Computed values

Formula & Case & Functional & Remark & Result \\
\hline
amorphous SiO$_2$ surface bearing 4.1 OH groups per nm² & reaction OH* + AcOH → OAc* + H2O (AcOH = acetic acid), lateral cell area: 1.45 nm² & r2SCAN+rVV10 & not checked against measurements; one patch of a glass that a learned potential made; the slab has a lower form & energy change of reaction from isolated reactants to adsorbed products -0.53 eV; ΔE$_{rxn}$ (separated reactants → separated products) 0.02 eV; net reaction energy with reactants and products at infinite separation and the surface annealed -0.14 eV; energy required to desorb the gaseous product 0.55 eV \\
TiN (100), bare & reaction BuPO3H2 → O2P(OH)Bu* + H* (by O-H scission, with the H going to the surface's N; BuPO3H2 = butylphosphonic acid), lateral cell area: 1.16 nm² & r2SCAN+rVV10 & not checked against measurements & energy change of reaction from isolated reactants to adsorbed products -2.67 eV \\